crystal  symmetry  theory  result
Sc4Pd3Sn  R-3m  r²SCAN  3d-projected electron count per Sc site in the occupied bands 1.8; barycentre of the filled part of the Sc 3d band referenced to the Fermi energy -2.32 eV; 4d-projected electron count per Pd site in the occupied bands 9.3; barycentre of the filled part of the Pd 4d band referenced to the Fermi energy -3.63 eV; 5s-projected electron count per Sn site in the occupied bands 1.4; barycentre of the filled part of the Sn 5s band referenced to the Fermi energy -8.08 eV
KTlCdCl6 (potassium thallium cadmium chloride)  P312, trigonal  r2SCAN+rVV10  3p-projected electron count per K site in the occupied bands 6.0; occupied K 3p band centre relative to the VBM -10.90 eV; 6s-projected electron count per Tl site in the occupied bands 1.0; occupied Tl 6s band centre relative to the VBM -5.47 eV; 6p-projected electron count per Tl site in the occupied bands 1.3; 4d-projected electron count per Cd site in the occupied bands 10
LaRh2Ge2 (lanthanum rhodium germanide)  P4/nmm, tetragonal  r²SCAN  4s-projected electron count per Ge site in the occupied bands 1.4; barycentre of the filled part of the Ge 4s band referenced to the Fermi energy -9.10 eV; 4p-projected electron count per Ge site in the occupied bands 2.7; barycentre of the filled part of the Ge 4p band referenced to the Fermi energy -3.41 eV
intermetallic CaNi6Ga6  Immm, orthorhombic  r²SCAN  3d-projected electron count per Ni site in the occupied bands 8.9; barycentre of the filled part of the Ni 3d band referenced to the Fermi energy -2.07 eV; 4s-projected electron count per Ga site in the occupied bands 1.2; barycentre of the filled part of the Ga 4s band referenced to the Fermi energy -6.66 eV; 4p-projected electron count per Ga site in the occupied bands 2.4; barycentre of the filled part of the Ga 4p band referenced to the Fermi energy -3.83 eV
EuO7Si2Zn2  Cmcm, orthorhombic  r²SCAN  3p-projected electron count per Si site in the occupied bands 0.9; barycentre of the filled part of the Si 3p band referenced to the Fermi energy -8.41 eV; 2p-projected electron count per O site in the occupied bands 5.2; barycentre of the filled part of the O 2p band referenced to the Fermi energy -6.92 eV
Sc5NiIn4  P4/mmm  r²SCAN  3d-projected electron count per Sc site in the occupied bands 1.9; barycentre of the filled part of the Sc 3d band referenced to the Fermi energy -1.68 eV; 3d-projected electron count per Ni site in the occupied bands 8.9; barycentre of the filled part of the Ni 3d band referenced to the Fermi energy -2.16 eV; 5s-projected electron count per In site in the occupied bands 1.2; barycentre of the filled part of the In 5s band referenced to the Fermi energy -5.93 eV
YScGaGe (yttrium scandium gallium germanide)  Amm2, orthorhombic  r²SCAN  4d-projected electron count per Y site in the occupied bands 2.2; barycentre of the filled part of the Y 4d band referenced to the Fermi energy -1.96 eV; 3d-projected electron count per Sc site in the occupied bands 1.7; barycentre of the filled part of the Sc 3d band referenced to the Fermi energy -1.45 eV; 4s-projected electron count per Ga site in the occupied bands 1.1; barycentre of the filled part of the Ga 4s band referenced to the Fermi energy -6.45 eV
Ti3Ge (titanium germanide)  Pm-3m, cubic  r²SCAN  3d-projected electron count per Ti site in the occupied bands 3.0; barycentre of the filled part of the Ti 3d band referenced to the Fermi energy -1.42 eV; 4s-projected electron count per Ge site in the occupied bands 1.4; barycentre of the filled part of the Ge 4s band referenced to the Fermi energy -9.43 eV; 4p-projected electron count per Ge site in the occupied bands 3.4; barycentre of the filled part of the Ge 4p band referenced to the Fermi energy -3.41 eV
CNb6P2  P2_1/c, monoclinic  r²SCAN  4d-projected electron count per Nb site in the occupied bands 4.2; barycentre of the filled part of the Nb 4d band referenced to the Fermi energy -2.77 eV; 2p-projected electron count per C site in the occupied bands 3.1; barycentre of the filled part of the C 2p band referenced to the Fermi energy -4.56 eV; 3p-projected electron count per P site in the occupied bands 3.5; barycentre of the filled part of the P 3p band referenced to the Fermi energy -5.06 eV
intermetallic TiCuBi  Pmma, orthorhombic  r2SCAN+rVV10  3d-projected electron count per Ti site in the occupied bands 2.9; barycentre of the filled part of the Ti 3d band referenced to the Fermi energy -1.68 eV; 3d-projected electron count per Cu site in the occupied bands 9.6; barycentre of the filled part of the Cu 3d band referenced to the Fermi energy -3.59 eV; 6s-projected electron count per Bi site in the occupied bands 1.8; barycentre of the filled part of the Bi 6s band referenced to the Fermi energy -10.84 eV
Zr4NS  I41md  r²SCAN  4d-projected electron count per Zr site in the occupied bands 2.9; barycentre of the filled part of the Zr 4d band referenced to the Fermi energy -2.27 eV; 2p-projected electron count per N site in the occupied bands 4.1; barycentre of the filled part of the N 2p band referenced to the Fermi energy -5.03 eV; 3p-projected electron count per S site in the occupied bands 4.3; barycentre of the filled part of the S 3p band referenced to the Fermi energy -6.27 eV
intermetallic Pd7Cu  Fm-3m, cubic  r²SCAN  4d-projected electron count per Pd site in the occupied bands 9.3; barycentre of the filled part of the Pd 4d band referenced to the Fermi energy -2.62 eV; 3d-projected electron count per Cu site in the occupied bands 9.8; barycentre of the filled part of the Cu 3d band referenced to the Fermi energy -1.76 eV
Ag6Si2O7  P2/c  r²SCAN  4d-projected electron count per Ag site in the occupied bands 9.8; occupied Ag 4d band centre relative to the VBM -2.53 eV; 3p-projected electron count per Si site in the occupied bands 0.9; occupied Si 3p band centre relative to the VBM -5.27 eV; 2p-projected electron count per O site in the occupied bands 5.1; occupied O 2p band centre relative to the VBM -3.82 eV
Ba4Pt3Ga  Pmm2  r²SCAN  5p-projected electron count per Ba site in the occupied bands 6.0; barycentre of the filled part of the Ba 5p band referenced to the Fermi energy -13.92 eV; 5d-projected electron count per Pt site in the occupied bands 9.4; barycentre of the filled part of the Pt 5d band referenced to the Fermi energy -2.71 eV; 4s-projected electron count per Ga site in the occupied bands 1.6; barycentre of the filled part of the Ga 4s band referenced to the Fermi energy -6.13 eV
NaBaFeAmO6  F-43m  r2SCAN+U  5f-projected electron count per Am site in the occupied bands 5.8; occupied Am 5f band centre relative to the VBM -1.81 eV; 2p-projected electron count per O site in the occupied bands 4.9; occupied O 2p band centre relative to the VBM -2.41 eV
TiNb3Al2C2  P3m1  r²SCAN  3d-projected electron count per Ti site in the occupied bands 2.8; barycentre of the filled part of the Ti 3d band referenced to the Fermi energy -2.46 eV; 4d-projected electron count per Nb site in the occupied bands 4.1; barycentre of the filled part of the Nb 4d band referenced to the Fermi energy -3.11 eV; 3p-projected electron count per Al site in the occupied bands 2.2; barycentre of the filled part of the Al 3p band referenced to the Fermi energy -2.90 eV
RbNa2AuO2  Pnnm  r²SCAN  4p-projected electron count per Rb site in the occupied bands 6.0; occupied Rb 4p band centre relative to the VBM -10.73 eV; 5d-projected electron count per Au site in the occupied bands 9.4; occupied Au 5d band centre relative to the VBM -3.23 eV; 2p-projected electron count per O site in the occupied bands 5.2; occupied O 2p band centre relative to the VBM -1.72 eV
intermetallic Ta2AuZn  Cmm2, orthorhombic  r²SCAN  5d-projected electron count per Ta site in the occupied bands 4.2; barycentre of the filled part of the Ta 5d band referenced to the Fermi energy -2.07 eV; 5d-projected electron count per Au site in the occupied bands 9.6; barycentre of the filled part of the Au 5d band referenced to the Fermi energy -5.22 eV; 3d-projected electron count per Zn site in the occupied bands 9.9; barycentre of the filled part of the Zn 3d band referenced to the Fermi energy -7.55 eV
intermetallic La4Ga2Sn5  P2/m, monoclinic  r²SCAN  5d-projected electron count per La site in the occupied bands 2.2; barycentre of the filled part of the La 5d band referenced to the Fermi energy -1.89 eV; 4f-projected electron count per La site in the occupied bands 0.1; barycentre of the filled part of the La 4f band referenced to the Fermi energy -1.44 eV; 4s-projected electron count per Ga site in the occupied bands 1.1; barycentre of the filled part of the Ga 4s band referenced to the Fermi energy -6.72 eV
LiPaUSe4 (lithium protactinium uranium selenide)  Imma, orthorhombic  r2SCAN+rVV10  4p-projected electron count per Se site in the occupied bands 4.5; occupied Se 4p band centre relative to the VBM -3.31 eV
K2SrPuO4  P2/m  r2SCAN+U  2p-projected electron count per O site in the occupied bands 5.0; occupied O 2p band centre relative to the VBM -2.20 eV
cupric tungstate  P-1, triclinic  r2SCAN+U  3d-projected electron count per Cu site in the occupied bands 9.2; occupied Cu 3d band centre relative to the VBM -3.16 eV; 5d-projected electron count per W site in the occupied bands 3.0; occupied W 5d band centre relative to the VBM -4.14 eV; 2p-projected electron count per O site in the occupied bands 4.9; occupied O 2p band centre relative to the VBM -2.72 eV
Sr2Bi2O5 (strontium bismuth oxide)  P2_1/m, monoclinic  r²SCAN  6s-projected electron count per Bi site in the occupied bands 1.5; occupied Bi 6s band centre relative to the VBM -8.21 eV; 6p-projected electron count per Bi site in the occupied bands 1.6; occupied Bi 6p band centre relative to the VBM -2.94 eV; 2p-projected electron count per O site in the occupied bands 5.1; occupied O 2p band centre relative to the VBM -1.72 eV
B4Ba2S13Sr5  C2/c, monoclinic  r²SCAN  5p-projected electron count per Ba site in the occupied bands 6.0; occupied Ba 5p band centre relative to the VBM -11.92 eV; 2p-projected electron count per B site in the occupied bands 2.4; 3p-projected electron count per S site in the occupied bands 4.9; occupied S 3p band centre relative to the VBM -1.85 eV
HfTiCu2  Pmmn  r²SCAN  5d-projected electron count per Hf site in the occupied bands 3.3; barycentre of the filled part of the Hf 5d band referenced to the Fermi energy -2.20 eV; 3d-projected electron count per Ti site in the occupied bands 3.0; barycentre of the filled part of the Ti 3d band referenced to the Fermi energy -1.49 eV; 3d-projected electron count per Cu site in the occupied bands 9.6; barycentre of the filled part of the Cu 3d band referenced to the Fermi energy -3.49 eV
quaternary Heusler CoFeGaMn  F-43m, cubic  r²SCAN  4s-projected electron count per Ga site in the occupied bands 1.3; barycentre of the filled part of the Ga 4s band referenced to the Fermi energy -7.57 eV; 4p-projected electron count per Ga site in the occupied bands 2.9; barycentre of the filled part of the Ga 4p band referenced to the Fermi energy -3.71 eV
HfNbC  Pmn21  r²SCAN  5d-projected electron count per Hf site in the occupied bands 2.9; barycentre of the filled part of the Hf 5d band referenced to the Fermi energy -2.44 eV; 4d-projected electron count per Nb site in the occupied bands 4.0; barycentre of the filled part of the Nb 4d band referenced to the Fermi energy -2.41 eV; 2p-projected electron count per C site in the occupied bands 3.3; barycentre of the filled part of the C 2p band referenced to the Fermi energy -3.78 eV
antiperovskite Co3NPd  -  r²SCAN  3d-projected electron count per Co site in the occupied bands 7.6; barycentre of the filled part of the Co 3d band referenced to the Fermi energy -2.74 eV; 4d-projected electron count per Pd site in the occupied bands 9.4; barycentre of the filled part of the Pd 4d band referenced to the Fermi energy -2.99 eV; 2p-projected electron count per N site in the occupied bands 4.4; barycentre of the filled part of the N 2p band referenced to the Fermi energy -6.84 eV
intermetallic Ni4PdCu4  I4/mmm, tetragonal  r²SCAN  3d-projected electron count per Ni site in the occupied bands 8.9; barycentre of the filled part of the Ni 3d band referenced to the Fermi energy -1.78 eV; 4d-projected electron count per Pd site in the occupied bands 9.5; barycentre of the filled part of the Pd 4d band referenced to the Fermi energy -3.17 eV; 3d-projected electron count per Cu site in the occupied bands 9.8; barycentre of the filled part of the Cu 3d band referenced to the Fermi energy -2.79 eV
LaHgTc2O8 (lanthanum mercury technetium oxide)  P-3m1, trigonal  r2SCAN+rVV10  4d-projected electron count per Tc site in the occupied bands 4.3; barycentre of the filled part of the Tc 4d band referenced to the Fermi energy -7.31 eV; 2p-projected electron count per O site in the occupied bands 4.7; barycentre of the filled part of the O 2p band referenced to the Fermi energy -5.21 eV
MgCo3B2 (magnesium cobalt boride)  P6/mmm, hexagonal  r²SCAN  3d-projected electron count per Co site in the occupied bands 7.9; barycentre of the filled part of the Co 3d band referenced to the Fermi energy -2.12 eV; 2p-projected electron count per B site in the occupied bands 2.7; barycentre of the filled part of the B 2p band referenced to the Fermi energy -4.43 eV
intermetallic BaMg6Au3  P2_1/m, monoclinic  r²SCAN  5p-projected electron count per Ba site in the occupied bands 6.0; barycentre of the filled part of the Ba 5p band referenced to the Fermi energy -13.91 eV; 5d-projected electron count per Au site in the occupied bands 9.8; barycentre of the filled part of the Au 5d band referenced to the Fermi energy -5.02 eV